First-principles data

Calculations on a (001)-oriented SnInZr surface (Cmcm, orthorhombic) (8.3-Å-thick slab) with v2-sregTM yield a density of electronic states g(E) within roughly 0.2 eV on either side of the Fermi level of 0.718 states/eV per atom. With LDA, we obtain for Nb$_2$HfC$_3$ (P$\bar{3}$m1, trigonal) a density of electronic states g(E) within roughly 0.2 eV on either side of the Fermi level of 0.287 states/eV per atom. Calculations on a (11$\bar{2}$0)-oriented IrRu$_3$ surface (P$\bar{6}$m2, hexagonal) (6.7-Å-thick slab) with HSE06 yield a density of electronic states g(E) within roughly 0.2 eV on either side of the Fermi level of 0.769 states/eV per atom. Calculations on a (100)-oriented AlIrO$_4$ surface (Cmmm, orthorhombic) (6.2-Å-thick slab) with r2SCAN yield a density of electronic states g(E) within roughly 0.2 eV on either side of the Fermi level of 0.429 states/eV per atom. Calculations on a (0001)-oriented SnGa$_2$Mn$_2$ surface (P$\bar{3}$m1, trigonal) (9.9-Å-thick slab) with PBEsol yield a density of electronic states g(E) within roughly 0.2 eV on either side of the Fermi level of 0.841 states/eV per atom, a spin polarization around the Fermi energy of -37.79 % and a largest single-site spin moment (m$_{max}$) of 2.714 μ_B. With r2SCAN+rVV10, we obtain for the (110) surface of Zr2Co3Si4 (Cmce) (4.8 Å film) a density of electronic states g(E) within roughly 0.2 eV on either side of the Fermi level of 0.710 states/eV per atom. With MVS, we obtain for ZrCu2Si2 (I4/mmm) a density of electronic states g(E) within roughly 0.2 eV on either side of the Fermi level of 0.211 states/eV per atom. Calculations on a (11-20) film of CoRuNb (about 8 Å thick, with copper in place of the outermost cobalt) with optPBE-vdW yield a density of electronic states g(E) within roughly 0.2 eV on either side of the Fermi level of 0.864 states/eV per atom. Calculations on a (001) film of Ag2Cu3Al (about 13 Å thick (on the ordered crystal's own axes)) with HSE06 yield a density of electronic states g(E) within roughly 0.2 eV on either side of the Fermi level of 0.233 states/eV per atom. With r2SCAN, we obtain for a (110)-oriented Al$_2$Pd surface (Fm$\bar{3}$m, cubic) (6.2-Å-thick slab) (remark: doubtful) a density of electronic states g(E) within roughly 0.2 eV on either side of the Fermi level of 0.610 states/eV per atom. With WC, we obtain for a (110) film of PdCu4Zn5 (about 8 Å thick, with Al for the outermost Zn) (remark: doubtful) a density of electronic states g(E) within roughly 0.2 eV on either side of the Fermi level of 0.273 states/eV per atom. Calculations on a (110)-oriented Al$_4$RuSc$_5$ surface (P4/mmm, tetragonal) (7.0-Å-thick slab) with r2SCAN yield a density of electronic states g(E) within roughly 0.2 eV on either side of the Fermi level of 0.811 states/eV per atom. Calculations on a (10-10) film of Sn$_4$CuAuPd$_2$ (about 11 Å thick, with indium in place of the outermost tin) with HISS+SOC (remark: doubtful) yield a density of electronic states g(E) within roughly 0.2 eV on either side of the Fermi level of 0.310 states/eV per atom. Calculations on the (110) surface of YbHg (Pm-3m) (7.8 Å film) with PBEsol (remark: doubtful) yield a density of electronic states g(E) within roughly 0.2 eV on either side of the Fermi level of 1.993 states/eV per atom. With optB88-vdW, we obtain for the (11-20) surface of V4N2PAs (P-6m2) (6.0 Å film) a density of electronic states g(E) within roughly 0.2 eV on either side of the Fermi level of 0.906 states/eV per atom. With EV93, we obtain for a (010)-oriented Ag$_2$Au$_6$Ge surface (Cmmm, orthorhombic) (21.1-Å-thick slab) a density of electronic states g(E) within roughly 0.2 eV on either side of the Fermi level of 0.361 states/eV per atom. With mBEEF, we obtain for RhZn2Al6 (P-62m) a density of electronic states g(E) within roughly 0.2 eV on either side of the Fermi level of 0.336 states/eV per atom. Calculations on a (001) film of InAgSr$_3$ (approximately 11 Å in thickness, {110}-oriented with respect to the parent tetragonal axes) with HSE06 (remark: doubtful) yield a density of electronic states g(E) within roughly 0.2 eV on either side of the Fermi level of 0.731 states/eV per atom. Calculations on a sheet of OsKOBr$_4$ (C2/m, monoclinic) (layer count 2) with r2SCAN+D3(BJ) (remark: doubtful) yield a density of electronic states g(E) within roughly 0.2 eV on either side of the Fermi level of 0.788 states/eV per atom, a spin polarization around the Fermi energy of -6.72 % and a largest single-site spin moment (m$_{max}$) of 0.067 μ_B. With r2SCAN, we obtain for the (010) surface of Mg3IrCu (Cmcm) (16.4 Å film) a density of electronic states g(E) within roughly 0.2 eV on either side of the Fermi level of 0.358 states/eV per atom. Calculations on the (11-20) surface of SrNbO3 (R-3c) (5.7 Å film) with LDA yield a density of electronic states g(E) within roughly 0.2 eV on either side of the Fermi level of 0.566 states/eV per atom. With r2SCAN, we obtain for a (10$\bar{1}$1)-oriented CuRh$_4$ surface (R$\bar{3}$m, rhombohedral) (6.9-Å-thick slab) a density of electronic states g(E) within roughly 0.2 eV on either side of the Fermi level of 1.488 states/eV per atom. With PBEsol, we obtain for a (11$\bar{2}$0)-oriented InNbTaC surface (P$\bar{6}$m2, hexagonal) (6.3-Å-thick slab) a density of electronic states g(E) within roughly 0.2 eV on either side of the Fermi level of 0.590 states/eV per atom. With LDA, we obtain for a (101) film of SnRh$_2$Y$_3$ (thickness t ≈ 10 Å (ordered-cell indices)) a density of electronic states g(E) within roughly 0.2 eV on either side of the Fermi level of 0.645 states/eV per atom.